Computed values

Within r2SCAN+U, CaCoSi$_4$O$_{10}$ (P4/ncc) (remark: the magnetic order is undecided) is found to have a net magnetization of 0.19 μB per atom. Within r²SCAN, Ti8O13 (P-1) is found to have a net magnetization of 0.00 μB per atom. Au8Zn2Sb (C2/m) was studied in r²SCAN, where its net magnetization equals 0.00 μB per atom. TiV$_3$ (Immm) was studied in r²SCAN, where its net magnetization equals 0.00 μB per atom. Within r²SCAN, Sc$_6$NiSb$_2$ (P$\bar{6}$2m) is found to have a net magnetization of 0.48 μB per atom. Ti$_3$IrO (I4/mcm) was studied in r²SCAN (remark: the magnetic order is undecided), where its net magnetization equals 0.00 μB per atom. Within PBEsol, YCu2Te3 (C2/m) is found to have a net magnetization of 0.00 μB per atom. monoclinic calcium gallate was studied in r²SCAN, where its net magnetization equals 0.00 μB per atom. HfSe$_2$Br$_2$ (C2/m) was studied in r2SCAN+rVV10, where its net magnetization equals 0.00 μB per atom. Hg$_2$SnSiAs$_4$ (I$\bar{4}$) was studied in r2SCAN+rVV10, where its net magnetization equals 0.00 μB per atom. Pt2Te3 (R-3m) was studied in r²SCAN, where its net magnetization equals 0.00 μB per atom. Within r2SCAN+rVV10, K2(NO2)(NO3) (Cm) is found to have a net magnetization of 0.00 μB per atom. Al$_2$WO$_6$ (P$\bar{3}$1m) was studied in r2SCAN+U, where its net magnetization equals 0.00 μB per atom. Cu$_{16}$Cd$_8$ZrSn$_7$Te$_{32}$ (I$\bar{4}$2m) was studied in r2SCAN+rVV10, where its net magnetization equals 0.00 μB per atom. Within PBEsol, ZrNb3C4 (R-3m) is found to have a net magnetization of 0.00 μB per atom. Ti$_6$Rh$_7$Al$_{16}$ (Fm$\bar{3}$m) was studied in r²SCAN (remark: the magnetic order is undecided), where its net magnetization equals 0.02 μB per atom. Within HSEsol, Zn$_{15}$SnSi$_{16}$As$_{16}$P$_{16}$ (C2) is found to have a net magnetization of 0.00 μB per atom. CsTl$_2$NbS$_4$ (I$\bar{4}$2m) was studied in r2SCAN+rVV10, where its net magnetization equals 0.00 μB per atom. Tl$_2$Ba$_3$O$_6$ (I4/mmm) was studied in r²SCAN, where its net magnetization equals 0.00 μB per atom. La$_2$Pt$_3$Si (Pmm2) was studied in revTPSS, where its net magnetization equals 0.00 μB per atom. Within r²SCAN, Cs$_2$K$_7$ (R$\bar{3}$m) is found to have a net magnetization of 0.00 μB per atom. Within HSE06, AgCuAl$_2$S$_4$ (I$\bar{4}$2m) is found to have a net magnetization of 0.00 μB per atom. Within r2SCAN+U, BaMn$_2$Fe$_4$O$_{11}$ (Cc) is found to have a net magnetization of 0.33 μB per atom. Co$_7$Pd$_{24}$Pb (Pm$\bar{3}$m) was studied in r²SCAN, where its net magnetization equals 0.69 μB per atom. Within r2SCAN+rVV10, cubic perovskite BaNbO$_3$ (Pm$\bar{3}$m) is found to have a net magnetization of 0.00 μB per atom. Within r2SCAN+rVV10, Zr$_3$GeO$_8$ (I$\bar{4}$2m) is found to have a net magnetization of 0.00 μB per atom. HfW$_2$O$_8$ (hafnium tungstate) (C2/c) was studied in HSEsol, where its net magnetization equals 0.00 μB per atom. BaRuO4 (P21/c) was studied in r²SCAN, where its net magnetization equals 0.00 μB per atom. Mg2GeO4 (I4/mmm) was studied in r²SCAN, where its net magnetization equals 0.00 μB per atom. Within r2SCANh, SnNb$_2$Si(PO$_4$)$_6$ (R3) is found to have a net magnetization of 0.00 μB per atom. Within r²SCAN, ScPdSn (P$\bar{6}$2c) is found to have a net magnetization of 0.00 μB per atom. HgCd7Ga8P8S8 (P1) was studied in r2SCANh, where its net magnetization equals 0.00 μB per atom.